How well do first-principles methods describe SrCdGeSe4 (Ama2)?

### Band gap
| source | value | notes |
|---|---|---|
| lab | 1.9 eV | orthorhombic |
| DD-RSH-CAM | 2.81 eV | calculated |
| GGA-PBEsol | 1.38 eV | calculated |
| HSE | 2.41 eV | calculated |
| r2SCAN+rVV10 | 1.79 eV | calculated |
| HLE17 | 2.01 eV | calculated |
| GLLB-SC | 2.70 eV | calculated |
| LDA | 1.39 eV | calculated |
| r²SCAN | 1.87 eV | calculated |